DFT results

Mg2Sn4Bi3As (space group #8)
functional: PBEsol
volume: 27.3 Å³/atom

NaHSe (space group #11)
functional: PET-OMAD-S (machine-learned potential)
shear modulus (Hill average): 5.92 GPa
Young's modulus (Hill average): 16.17 GPa
Poisson's ratio (Hill average): 0.367
longitudinal speed of sound in a polycrystal: 3.043 km/s
transverse speed of sound in a polycrystal: 1.395 km/s
elastic Debye temperature: 176.2 K

CsRbAuP (space group Ama2)
functional: LDA
formation energy: -0.53 eV/atom

NiPdSi4 (space group #123)
functional: PBEsol
transverse speed of sound in a polycrystal: 2.493 km/s
elastic Debye temperature: 344.7 K